First-principles data

LuZn2 (Imma, #74), structure optimized with r2SCAN, axes chosen so that c > b > a; HSE06 + Boltzmann transport with a constant mean free path (remark: not checked against measurements); transverse Lorentz-force magnetoresistance Δρ/ρ (mean over three axes, B × MFP = 100 T nm) 1.0 %; transverse Lorentz-force magnetoresistance Δρ/ρ (mean over three axes, B × MFP = 1000 T nm) 27 %; relative resistivity change from orbital motion in a longitudinal magnetic field, averaged over three axes at Bℓ = 100 T nm 0.41 %; relative resistivity change from orbital motion in a longitudinal magnetic field, averaged over three axes at Bℓ = 1000 T nm 9.7 %
diamond cubic Si (Fd-3m), Pt on Si's site next to interstitial H, net spin 1 μB at charge 0 and 0 μB at charge -1; r2SCAN (remark: the spin is unsure; the carrier changes its orbital on the way; from an extrapolated curve; such barriers missed their lab check, and real ones can be far lower); classical activation energy for hole capture at charge -1, from the CC diagram 0.53 eV